Calculations on the lithium–zinc complex (Li_Ga–Zn_Ga) in alpha-gallium mononitride (charge -1, spin 1, about Cs symmetry, nucleus: Ga with 4 N at 1.92 to 1.95 Å, 1.95 Å from the atom with the most spin) with PBEsol on HSE06 geometries yield a C_Q(⁶⁹Ga) of 8.08 MHz and a spin-up minus spin-down electron count in the atom's Voronoi cell of 0.000 electrons. With DFT-r2SCAN, we obtain for an O atom (bonded to 2 In and 2 Ga; 2.72 Å from the defect) at an O vacancy with one H 3.2 Å away (charge -1; as H on metal; the missing O was bonded to 1 In, 1 Ga and 2 Zn; the metals nearest to the vacant site are Ga at 1.5 Å, In at 1.9 Å, Zn at 2.2 Å, In at 3.0 Å and In at 3.6 Å) in amorphous phase of In-Ga-Zn-O with 2:1:2 cation stoichiometry (remark: such values missed their lab check; a learned potential made the glass; metals trap two of the electrons, and in HSE06 such forms are almost never as stable as charge +1) a C_Q(¹⁷O) of -2.72 MHz and an electric-field-gradient (EFG) asymmetry η of 0.85. Calculations on the hydrogen–hydrogen complex (H_i–H_i) in α-tin(II) oxide in P4/nmm (0 charge state, point group C4v) with PBEsol at r2SCAN's lattice yield a d(H–H) at the defect of 0.780 Å. With RPBE ΔSCF on r2SCAN+rVV10 geometries, we obtain for a Cl atom (in ClMoO2; bonded to Mo) of the adsorbed product of the step MoO2Cl2 → MoO2Cl* + Cl* on bare, distorted (100) surface of cubic TaN (adsorbate coverage of 0.65 per nm²) (remark: not checked against measurements; the thin slab distorts; the surface is metastable, as it has a lower form; the program warned about the relaxation's electronic state; the slab is probably too thin, so it may be 0.4 eV off; the product may have lower forms) a ΔBE(Cl 2p3/2) vs. Cl bonded to Mo in MoO2Cl2(g) (adsorbate-free surface work function Φ added) of -5.02 eV. With RPBE//r2SCAN+rVV10, we obtain for bare Rh(100) following chlorine adsorption, 10.5 × 10¹⁴ cm⁻² Cl added (lateral cell area of 1.15 nm²) (remark: r2SCAN+rVV10 missed its lab check on level shifts; r2SCAN+rVV10's magnetism here may be an artefact) a surface work function of 5.29 eV and a modification-induced work function change, ΔΦ of 0.37 eV. With r2SCAN on PBEsol geometries, we obtain for randomly distributed substitutional Ta on Ru sites in elemental ruthenium (Ru) in P63/mmc (N_defects/N_sites = 12.0/100) an electronic density of states at the Fermi energy, N(E_F) of 0.77 states/(eV atom). With DFT-PBEsol, we obtain for perovskite CaTiO3:In,F (1 In_Ti + 1 F_O per 8 f.u.) (lowest-energy config. found, stress = 0, SG P1, pseudocubic a ≤ b ≤ c) (remark: not checked against measurements) a lattice constant a of 3.819 Å, a unit-cell dimension b of 3.834 Å, a cell length c of 3.864 Å, a formula-unit volume of 56.56 Å^3, an avg. ∠M–X–M (X = anion linking MX₆ octahedra) of 151.3 ° and a largest deviation of α, β or γ from 90° of 1.5 °. With r2SCAN+rVV10, we obtain for a slab model of the orthorhombic Pca21 HfO2 (010) surface (free-standing, 6 cation layers) (polar axis [001], H2O-covered surfaces (4 H2O/26 Å² each)) (remark: not checked against measurements; the bare film is only metastable; some molecules are loosely bound and turn easily; sensitive to the arrangement of H) an ionisation energy change ΔIE from the bare film (bulk band-edge reference, two-face average) of 0.00 eV. With r2SCAN+rVV10, we obtain for the ligand transfer F* + Al(CH3)2(OCH3) → OCH3* + AlF(CH3)2, which hands OCH3 to a top La atom (originally bonded to 9 F) on (0001) facet of LaF3 (lateral cell area of 1.33 nm²) (remark: other bonds change too) a Bader charge on the reacting F atom in the transition state of -0.88 e, a Bader charge on the reacting Al atom in the transition state of 2.47 e and a Bader charge on the reacting O atom in the transition state of -1.23 e. With transition-state theory on r2SCAN+rVV10, we obtain for the etch step *NiBr + *Br → NiBr2(g) (the Ni is an adatom, and takes Br from the terrace) on NiAl(110) at a terrace Br density of 4.3 per nm² (lateral cell area of 0.92 nm²) (remark: not checked against measurements; a structure isn't fully relaxed; the products lie above the transition state) a log10 of the rate constant for crossing the barrier (in s⁻¹) at 25 °C of 9.8, a log10 of the rate constant for crossing the barrier (in s⁻¹) at 250 °C of 10.9 and a log10 of the rate constant for crossing the barrier (in s⁻¹) at 600 °C of 11.5. Calculations on a free-standing (111) slab, 1.77 nm thick, of cobalt monosilicide (CoSi) in P213 (asymmetric slab of 28 atomic layers, Co-terminated top surface cut 0.71 Å above the next Si layer) with PBEsol on rescaled r2SCAN geometries (remark: functionals differ widely on its moments) yield a maximum atomic magnetic moment of 0.34 μB, a lowest signed atom-resolved magnetic moment (positive along the largest moment) of -0.05 μB and a sum of local magnetic moments per 56-atom cell of 2.82 μB. With DFT-r2SCAN, we obtain for an O atom (bonded to 1 In and 3 Zn; 3.82 Å from the defect) at an O vacancy holding one H (charge -1; as H on metal; the missing O was bonded to 1 In and 3 Zn; nearest metals Zn at 2.2 Å, Zn at 2.2 Å, Zn at 2.2 Å, In at 2.3 Å and Zn at 2.7 Å) in In-Zn-O in the amorphous phase (In:Zn at. ratio 1:1) (remark: such values missed their lab check; a learned potential made the glass; it may ionize in a larger cell; metals trap two of the electrons, and in HSE06 such forms are almost never as stable as charge +1) a C_Q(¹⁷O) of -0.56 MHz and an electric-field-gradient (EFG) asymmetry η of 0.68. With HISS, we obtain for the vacancy–oxygen complex (Va_Ge–O_i) in zinc blende SiGe (ordered compound, not a random alloy, M_tot(q = -1) = 1 μB, M_tot(q = -2) = 0 μB) (remark: the same atoms are lower as another defect; such values missed their lab check) a vertical optical emission energy, conduction band to defect, charge -1 before capture of 0.13 eV, a vertical optical transition energy for electron ionization at q = -2 of 0.46 eV, a vertical luminescence energy for valence-band hole capture, initial defect charge -2 of 0.89 eV and a vertical excitation energy from the VBM to the defect level, initial charge state -1 of 1.22 eV. With r2SCAN+rVV10, we obtain for the band of the antisymmetric Si-O stretch of O bonded to two Si (one mode per cell) at the reacting site before the step O-SiMe3* + Si2Cl6 → O-Si(SiCl3)Cl2* + SiMe3Cl (earlier: SiMe3(NMe2) binds at O-H and loses NMe2 as HNMe2; SiCl3 = trichlorosilyl) on α-cristobalite SiO2(101) with 4.9 single silanols per nm² (1.6 nm² cell) (remark: such values missed their lab check in r2SCAN+rVV10) a harm. freq. of 1085 cm-1 and a harmonic wavenumber ν̃ of the deuterated analogue (D instead of H) of 1085 cm-1. With RPBE on r2SCAN geometries, we obtain for a substitutional platinum atom (Pt_Re) in rhenium (Re) in P63/mmc (remark: not checked against measurements) a Pt defect formation energy (reference: elemental bulk Pt) of -0.63 eV. With HSE06 ΔSCF on r2SCAN+rVV10 geometries, we obtain for a surface Al atom (bonded to 3 N, and to C of the adsorbate; 1.7 Å below the adsorbate-free surface's top heavy atom; Al-N 1.88 Å, Al-adsorbate C 2.13 Å) beside intact adsorbed GaMe3 on AlN(0001) with a 3:4 ratio of adsorbed F to top-layer Al (adsorbate coverage of 1.00 per nm²) (remark: its lab check passed, but had no case like this; the slab has an unscreened polarization field; the slab's own field lowers the top's lines by roughly 0.55 eV against the substrate's; at best metastable, as a reacted form is lower; a bond of the surface opens) a ΔE_B(Al 2p3/2) relative to the substrate line of 0.37 eV. Calculations on one extra Y atom in organosilicate glass (SiCOH) with a 1:1 methyl:Si ratio (q = +1, midgap Fermi level, mean over the most stable site in each supercell) with PBEsol on r2SCAN geometries (remark: not checked against measurements; the glass is a bond-switching model) yield a formation energy in the Y-rich limit (bulk Y reference) of -0.61 eV and a solution energy referenced to the isolated Y atom of -5.22 eV. Calculations on the reaction Co(CO)3(NO)* → Co(CO)3* + NO* on Si-terminated CoSi2(111) precovered with 8.1 H per nm² (1.12 nm² cell) with rev-vdW-DF2 (remark: this method missed its lab check on clean surfaces' barriers; the layer rearranges into a lower form than its reference; counts from the reactant's rearranged layer; the top may be too high, as its layer is in a higher form than the reactant's; DFT didn't follow the whole path) yield an E_a from the adsorbed reactant of 0.35 eV. With ωB97M-V//ωB97X-D3(BJ), we obtain for the ligand-exchange pathway from ReF6 + TiCl4 to ReClF5 + TiCl3F in the gas phase (remark: not checked against measurements; strong spin-orbit coupling is left out) a doublet-path TS enthalpy at 298 K, elementary step 1 of 2, from separated reactants of 55.3 kJ mol⁻¹. Calculations on the elementary step CH3CH2OH* → CH3CH2O* + H* on Ir(111) precovered with 1.9 cyclopentadienyl groups per nm² (simulation cell of 1.61 nm² in the surface plane) with optB88-vdW//rev-vdW-DF2 (remark: the same calculation in rev-vdW-DF2 missed its lab check on clean surfaces' barriers; the layer has a lower arrangement that the search missed) yield an E_a from the adsorbed reactant of 0.67 eV and an E_a,rev (from separately adsorbed products) of 0.63 eV. With LDA on r2SCAN+rVV10 geometries, we obtain for a slab model of the orthorhombic Pca21 Hf0.5Zr0.5O2 (111) surface (free-standing, 6 cation layers) (polar c axis, alternate Hf and Zr layers, 1 × 2 in-plane cell, OH⁻/H⁺ passivation (2 of each, OH⁻ on the positive face, H⁺ on the negative face), 2 La-for-Hf substitution and 1 O vacancy per 91 Å² cell, dopants in the outermost cation plane at the negative face) (remark: not checked against measurements; includes a lasting rearrangement of the host; sensitive to the arrangement of H) a dopant-induced shift in the vacuum-level step ΔE_vac (P+ surface minus P− surface) of 0.54 eV. Calculations on gaseous Mo(EtCp)H2 (name: (ethylcyclopentadienyl)dihydridomolybdenum) with CCSD(T)//ωB97X-D3(BJ) (remark: not checked against measurements; a ground state's spin is unsure) yield an adiabatic electron affinity of 1.11 eV and an anion vertical electron detachment energy (VEDE) of 1.26 eV. With rev-vdW-DF2, we obtain for RuCl4* → RuCl3* + Cl* on Ru/Si-terminated CsCl-type RuSi(110) with 12.3 H/nm² preadsorbed (simulation cell of 0.97 nm² in the surface plane) (remark: this method missed its lab check on clean surfaces' barriers; the surface itself rearranges; the layer rearranges into a higher form than its reference, and a lower one may exist; the saddle has no imaginary mode on a rigid slab) an E_a from the adsorbed reactant of 0.09 eV. Calculations on a C atom (bonded to O and 2 C, and to 2 Ta of the surface) of intact adsorbed acetylacetone (enol) on bare Ta(110) (coverage 0.81 per nm²) with RPBE ΔSCF on r2SCAN+rVV10 geometries (remark: its lab check passed, but had no case like this) yield a BE(C 1s) relative to the Fermi edge with single-line experimental calibration of 285.76 eV.